Calculated properties

Ag$_2$Br$_8$CsOs (P$\bar{1}$, triclinic); r²SCAN+rVV10; total magnetic moment per atom 0.00 Bohr magnetons per atom
Ce$_3$NaRb$_4$Se$_8$ (R$\bar{3}$m, rhombohedral); r²SCAN+rVV10; total magnetic moment per atom 0.06 Bohr magnetons per atom
MoBr4 (Cmc21); r²SCAN+U+rVV10; total magnetic moment per atom 0.40 Bohr magnetons per atom
AgCsF$_6$K (C2, monoclinic); r²SCAN; total magnetic moment per atom 0.11 Bohr magnetons per atom
CoGaNiZr (F$\bar{4}$3m, cubic); r²SCAN; total magnetic moment per atom 0.50 Bohr magnetons per atom
Cl$_{12}$MnV$_5$ (C2/m, monoclinic); r²SCAN+U+rVV10; total magnetic moment per atom 0.00 Bohr magnetons per atom
MnO$_{12}$S$_3$Ti (R3c, rhombohedral); r²SCAN+U; total magnetic moment per atom 0.00 Bohr magnetons per atom
WFe2 (P63/mmc); r²SCAN; total magnetic moment per atom 1.73 Bohr magnetons per atom
Pd$_2$Pt$_5$V (Pbam, orthorhombic); r²SCAN; total magnetic moment per atom 0.09 Bohr magnetons per atom
Sc$_6$SiTe$_2$ (Pnma, orthorhombic); r²SCAN; total magnetic moment per atom 0.00 Bohr magnetons per atom
FeLa$_4$S$_{10}$Sb$_2$ (Pbcm, orthorhombic); r²SCAN; total magnetic moment per atom 0.00 Bohr magnetons per atom
CrHfMn (Pm, monoclinic); r²SCAN; total magnetic moment per atom 0.02 Bohr magnetons per atom